First-principles data

[r2SCAN] RuPd2NiSi4 (Pm): volume = 14 Å³/atom
[MACE-MPA-0 (machine-learned potential)] tetragonal SnHf2 (I4/mmm), biaxially strained by -1.5% in the (001) plane: volume = 21 Å³/atom
[MACE-MPA-0 (machine-learned potential)] rhombohedral ordered Sn0.5Si0.125Ge0.375 (R3m): volume = 29 Å³/atom
[PBEsol] In2Ga2PSb3 (P3m1), at 2 GPa: volume = 28 Å³/atom